Calculated properties

Q: What does HSE06 with spin–orbit coupling give for holes in BaYCuS3 (Cmcm)?
A: The maximum PF/τ at 300 K is 9.1 ×10¹⁰ W/(m K² s), the maximum PF/τ at 600 K is 24 ×10¹⁰ W/(m K² s) and the maximum PF/τ at 900 K is 36 ×10¹⁰ W/(m K² s).

Task: estimate the HSE06 with spin–orbit coupling result for holes in CuGaGeS4 (I-4).
Answer: maximum PF/τ at 300 K 29 ×10¹⁰ W/(m K² s), maximum PF/τ at 600 K 64 ×10¹⁰ W/(m K² s) and maximum PF/τ at 900 K 81 ×10¹⁰ W/(m K² s)

Task: estimate the r2SCAN with spin–orbit coupling result for conduction-band electrons in Cs2UO4 (I4/mmm) (remark: The undoped crystal's own electrons and holes change the coefficient by 10 μV/K or more up to 10¹⁸ per cm³ at 900 K, and the second set's often at heavier doping and lower temperature too. Those values hang on the gap, and on giving electrons and holes the same relaxation time. r2SCAN usually makes a gap too narrow. HSE06 gives these bands a gap of 3.00 eV; The electrons are so heavy that they may hop rather than move in bands, which the calculation assumes).
Answer: maximum PF/τ at 300 K 5.6 ×10¹⁰ W/(m K² s), maximum PF/τ at 600 K 9.7 ×10¹⁰ W/(m K² s) and maximum PF/τ at 900 K 12 ×10¹⁰ W/(m K² s)

Task: estimate the r2SCAN with spin–orbit coupling result for conduction-band electrons in CuAlTe2 (Pm) (remark: The undoped crystal's own electrons and holes change the coefficient by 10 μV/K or more up to 10¹⁸ per cm³ at 900 K, and the second set's often at heavier doping and lower temperature too. Those values hang on the gap, and on giving electrons and holes the same relaxation time. r2SCAN usually makes a gap too narrow. HSE06 gives these bands a gap of 1.30 eV).
Answer: max. power factor/τ (Seebeck magnitude ≥ 100 μV/K, T = 300 K) 7.1 ×10¹⁰ W/(m K² s) and max. power factor/τ (Seebeck magnitude ≥ 100 μV/K, T = 600 K) 26 ×10¹⁰ W/(m K² s)

Q: What does HSE06 with spin–orbit coupling give for holes in tetragonal CsAuCl3 perovskite (I4/mmm)?
A: The maximum PF/τ at 300 K is 15 ×10¹⁰ W/(m K² s), the maximum PF/τ at 600 K is 38 ×10¹⁰ W/(m K² s) and the maximum PF/τ at 900 K is 58 ×10¹⁰ W/(m K² s).

Task: estimate the HSE06 with spin–orbit coupling result for holes in CaCl2-type CaBr2 (Pnnm).
Answer: max. power factor/τ (Seebeck magnitude ≥ 100 μV/K, T = 300 K) 3.4 ×10¹⁰ W/(m K² s)

Q: What does r2SCAN with spin–orbit coupling give for holes in Ge3Sb2O9 (P63/m)?
A: The maximum PF/τ at 300 K is 5.3 ×10¹⁰ W/(m K² s), the maximum PF/τ at 600 K is 14 ×10¹⁰ W/(m K² s) and the maximum PF/τ at 900 K is 21 ×10¹⁰ W/(m K² s).

Q: What does HSE06 with spin–orbit coupling give for holes in ilmenite-type TlSbO3?
A: The maximum PF/τ at 300 K is 3.9 ×10¹⁰ W/(m K² s), the maximum PF/τ at 600 K is 15 ×10¹⁰ W/(m K² s) and the maximum PF/τ at 900 K is 28 ×10¹⁰ W/(m K² s).